Simulation summary

According to r2SCAN meta-GGA, Ba$_{2}$PdAu in P4/mmm has a real part ε$_{1}$ of the complex permittivity for 633 nm light of 3.8 and an imaginary dielectric function ε$_{2}$(633 nm) of 15.
At the r2SCAN meta-GGA level, Ca$_{3}$YAg$_{4}$ in P4/mmm shows a real part ε$_{1}$ of the complex permittivity for 633 nm light of -5.8 and an imaginary dielectric function ε$_{2}$(633 nm) of 8.1.